DFT results

At the DFT-r2SCAN level, Au1 Er2 (space group Pnma) shows a 44 component of the elastic stiffness tensor in Voigt notation of 37.8 GPa, a 55 component of the elastic stiffness tensor in Voigt notation of 14.5 GPa and a 66 component of the elastic stiffness tensor in Voigt notation of 36.7 GPa.
According to DFT-HSE06, C10H10Na2O8S2 (space group P21/c) has a calculated band gap of 3.75 eV.
At the DFT-r2SCAN level, Ga1 Ge1 La1 (space group P3m1) shows an interband imaginary permittivity ε″ at 0.5 eV of 62, an interband imaginary permittivity ε″ at 0.75 eV of 42, an interband imaginary permittivity ε″ at 1 eV of 29, an interband imaginary permittivity ε″ at 1.25 eV of 25, an interband imaginary permittivity ε″ at 1.5 eV of 22 and an interband imaginary permittivity ε″ at 2 eV of 18.
According to DFT-r2SCAN, I4 K2 O20 U3 (space group P-1) has a closest I–O contact distance of 1.79 Å, a closest U–O contact distance of 1.80 Å and a closest K–O contact distance of 2.72 Å.
At the DFT-r2SCAN level, Ga1 Pd6 Sc1 (space group Cmmm) shows a volume per atom of 15.2 Å3/atom.
According to DFT-r2SCAN, Rh1 Ru1 V6 (space group Cmmm) has a Bader partial charge averaged over V sites of 0.54 e, a Bader partial charge averaged over Ru sites of -1.59 e and a Bader partial charge averaged over Rh sites of -1.68 e.
At the DFT-HSE06 level, Cd2 O6 Sb1 Tl3 (space group C2/m) shows a calculated minimum direct band gap of 1.89 eV, a calculated fundamental gap including spin–orbit effects of 1.29 eV and a calculated lowest direct energy gap with spin–orbit effects of 1.82 eV.
At the DFT-r2SCAN level, Cu9 Ga4 Sr1 (space group I4/mcm) shows an unscreened intraband plasma energy of 4.25 eV, a lowest principal unscreened plasma frequency of 3.98 eV, a first (lowest) plasmon energy of 13.41 eV, a −ε_1/ε_2 at 633 nm of 0.41, an α_s (opaque sample) of 28 % and a visible light transmittance of a 10 nm film of 26 %.
According to DFT-r2SCAN, Cu2 Sc1 Zr1 (space group Pm) has a 46 component of the elastic stiffness tensor in Voigt notation of -1.0 GPa.
According to DFT-r2SCAN, Ca2 Mg1 Zn6 (space group P-3m1) has a Bader partial charge averaged over Ca sites of 1.34 e, a Bader partial charge averaged over Mg sites of 1.27 e and a Bader partial charge averaged over Zn sites of -0.66 e.
At the r2SCAN+rVV10 shifted to the HSE06 gap level, C14H7N4O12Rb (space group P-1) shows an absorption threshold for vertical transitions at α = 1 μm⁻¹ of 3.69 eV, a calculated energy difference ΔE (absorption onset minus band gap) of 0.10 eV, an absorption threshold for vertical transitions at α = 10 μm⁻¹ of 4.56 eV, a 589 nm absorption coefficient due to k-conserving transitions of 0.00 per μm and a photovoltaic efficiency limit of a 0.5 μm film from direct optical transitions of 0.5 %.
At the r2SCAN+rVV10 level, F6 Hg3 Os1 (space group C2/m) shows a ΔH_f of -1.54 eV per atom.
According to r2SCAN+U, LiAc3Cr2O9 (space group C2) has a lithium electric field gradient (V_zz) of -0.039 ×10²¹ V/m², a η_Q(Li) of 0.62, an unsigned quadrupole coupling constant (QCC) of Li of 0.038 MHz, a highest-frequency Li NQR line of 0.020 MHz, a chromium electric field gradient (V_zz) of -8.31 ×10²¹ V/m² and a η_Q(Cr) of 0.14.
At the r2SCAN+rVV10 level, Bi1 P1 Sn1 Sr2 (space group P21/m) shows a hydrostatic pressure coefficient of the energy gap of 70.0 meV/GPa, a calculated change in band gap per unit volumetric strain of -2.36 eV, a calculated direct band gap deformation potential ∂E_g,dir/∂ln V of -2.22 eV and an incompressibility K of 33.8 GPa.
At the DFT-r2SCAN level, Ge1 Ru5 Ta4 (space group P4/mmm) shows an average interband ε₂ between 800 and 2500 nm of 36.
According to DFT-HSE06, K1 Mg1 O8 S2 (space group P-1) has a calculated minimum direct band gap of 0.87 eV.